DFT results

Crystal	Case	Theory	Remark	Result
SiO2(101) (α-cristobalite, single SiOH: 4.9 nm⁻²)	C atom (in C4H10GaO3; bonded to 3 H and C) of the adsorbed product of the step O-GaEt2* + O3 → O-GaEt(CH2CH2-OOOH)* (earlier: GaEt3 binds at O-H and loses Et as C2H6), coverage 0.61 per nm²	PBEsol ΔSCF on r2SCAN+rVV10 geometries	not checked against measurements; the product may have lower forms	carbon 1s core-electron binding energy shift (ΔCEBE) relative to the C site bonded to 3 H and one C in gaseous Ga(C2H5)3 -0.15 eV
single adatom of Ta at a step of type A (square microfacet) on Pd(111)	-	transition-state theory on PBEsol	the same calculation in r2SCAN+rVV10 missed its lab check on barriers; the adatom is metastable, as it's lower once it enters or rearranges the surface; the prefactor is assumed, and may be tenfold off	per-path rate constant for interlayer exchange down the step at 25 °C 4e+07 s⁻¹; per-path rate constant for interlayer exchange down the step at 100 °C 3.9e+08 s⁻¹; per-path rate constant for interlayer exchange down the step at 250 °C 5.1e+09 s⁻¹; per-path rate constant for interlayer exchange down the step at 400 °C 2.1e+10 s⁻¹